Computed values

* barium zinc titanium fluoride (BaZnTiF₇) (P2₁/c): r²SCAN+U electron density of states mass 17 m_e, effective density of conduction states at 300 K 1.8e+21 per cm³, distance to the next conduction band of its spin 0.00 eV, distance to the conduction bottom of the other spin 0.65 eV, hole density of states mass 21 m_e, effective density of valence states at 300 K 2.4e+21 per cm³
* thallium silver zirconium chloride (TlAgZrCl₆) (P3̄1c): HSE06 hybrid DFT calculated band gap 3.41 eV
* Hf₆NiGa₂ intermetallic (P6̄2m): r2SCAN meta-GGA absorption of a small sphere in water (400 to 700 nm) 14 μm²/μm³, absorption of a small sphere in water (700 to 1350 nm) 6.1 μm²/μm³
* lithium copper bromide (LiCu₅Br₆) (P3m1): r²SCAN+rVV10 distance to the next valence band 0.00 eV
* CoGeO₃ (R3̄): r²SCAN+U electron mass (in the ab plane) 0.38 m_e, electron mass (along c) 0.44 m_e
* barium lanthanum manganese selenide (BaLa₂MnSe₅) (I4/mcm): r²SCAN+rVV10 distance to the next valence band of its spin 0.00 eV
* CuNi2TeO6 (P1): HSE06 hybrid DFT sizes of the largest moments within atomic spheres (Ni) 1.70 μB, sizes of the largest moments within atomic spheres (Cu) 0.77 μB
* K2PaS3 (C2/m): r²SCAN+rVV10 shifted to the HSE06 gap refractive index at 589 nm (perpendicular to the ab plane) 2.07, refractive index at 589 nm (along b) 2.16, refractive index at 589 nm (along a) 2.16
* lead chromium fluoride (PbCrF₄) (I4/mcm): r²SCAN+U hole mass (in the ab plane) 18 m_e, hole mass (along c) 19 m_e
* C8H8CuN10O4 (P21/c): r²SCAN+rVV10 mean Bader charge (Cu) 1.24 e, mean Bader charge (C) 0.91 e, mean Bader charge (O) -0.52 e, mean Bader charge (N) -0.83 e, mean Bader charge (H) 0.23 e
* C₂₁H₁₇NO (P2₁): r²SCAN+rVV10 hole mass (along b) 3.1 m_e, hole mass (at 12° from a) 5.8 m_e, hole mass (at 12° from the normal to the ab plane) 13 m_e
* Mg₄AgSn intermetallic (C2/c): r2SCAN meta-GGA interband ε2 (3 eV) 8.7, interband ε2 (5 eV) 1.7